[r2SCAN] TiO2 (titanium(IV) oxide) in I41/amd, anatase, [100] shear on (010) under otherwise stress-free conditions: ΔV/V0 at shear strain γ = 1.4% = 0.0 %, ΔV/V0 at shear strain γ = 3.5% = 0.0 %, ΔV/V0 at shear strain γ = 7% = 0.0 %, ΔV/V0 at shear strain γ = 10.5% = -0.1 %, ΔV/V0 at shear strain γ = 14% = -0.1 %
[r2SCAN] AlAs (aluminium arsenide) in F-43m, [111] tensile test at a constant confining pressure of 4 GPa, other stresses relaxed, stress and strain measured from the hydrostatically compressed state: volume strain εV in tension at ε = 15% = 9.7 %, volume strain εV in tension at ε = 17.5% = 11.8 %, volume strain εV in tension at ε = 20% = 14.1 %, volume strain εV in tension at ε = 22.5% = 16.5 %
[r2SCAN] VAl3 in I4/mmm, D022 structure, in shear on (001) along [110], other stresses relaxed (remark: run without spin, though a magnetic state lies lower at the highest stress): ΔV/V0 at shear strain γ = 1.4% = 0.0 %, ΔV/V0 at shear strain γ = 3.5% = 0.1 %, ΔV/V0 at shear strain γ = 7% = 0.5 %, ΔV/V0 at shear strain γ = 10.5% = 1.1 %, ΔV/V0 at shear strain γ = 14% = 1.9 %, ΔV/V0 at shear strain γ = 17.5% = 2.8 %
[r2SCAN] Ni3Si (trinickel silicide) in Pm-3m, L1_2 structure, uniaxial tension along [100], all other stress components relaxed (remark: run without spin, though a magnetic state lies lower at the highest stress): volume strain εV in tension at ε = 1% = 0.3 %, volume strain εV in tension at ε = 2.5% = 0.9 %
[r2SCAN] Ti2N (dititanium nitride) in P42/mnm, anti-rutile-type structure, in tension along [100], other stresses relaxed: volume strain εV in tension at ε = 30% = 15.3 %, volume strain εV in tension at ε = 32.5% = 17.0 %, volume strain εV in tension at ε = 35% = 18.5 %, volume strain εV in tension at ε = 37.5% = 20.1 %
[r2SCAN] RuAl (ruthenium monoaluminide) in Pm-3m, tensile axis ∥ [210], all other σij = 0 (remark: past the first instability in r2SCAN): volume strain εV in tension at ε = 22.5% = 7.8 %
[r2SCAN] Au in Fm-3m, in tension along [111], other stresses relaxed (remark: past the first instability in r2SCAN): volume strain εV in tension at ε = 5% = 1.3 %
[r2SCAN] TiSi2 (titanium disilicide) in Cmcm, C49 phase (a < c < b setting), shear on the (010) plane in the [100] direction, remaining stress components relaxed to zero: ΔV/V0 at shear strain γ = 1.4% = 0.0 %, ΔV/V0 at shear strain γ = 3.5% = 0.2 %, ΔV/V0 at shear strain γ = 7% = 0.6 %, ΔV/V0 at shear strain γ = 10.5% = 1.4 %, ΔV/V0 at shear strain γ = 14% = 2.5 %, ΔV/V0 at shear strain γ = 17.5% = 3.7 %